Computed values

Compound & Symmetry & Theory & Result \\
\hline
Ca$_2$AlBiO$_6$ & P2$_1$/c, #14 & DFT-r2SCAN & reciprocal of the direction-averaged inverse hole effective mass 2.933 m₀ \\
AsTe & Fm$\bar{3}$m, #225 & PET-OMat-S (machine-learned potential) & atomic volume 26.0 Å³/atom \\